## GeS2Se6Sn3 [P3m1], uniaxial strain ε = +1.2% along [1-100]
SevenNet-0+D3(BJ) (machine-learned potential) results
lowest optical phonon at the zone centre (negative if imaginary): 11.60 cm⁻¹

## Al2CuNiRu [I4mm]
PBEsol results
lowest optical phonon at the zone centre (negative if imaginary): 143.4 cm⁻¹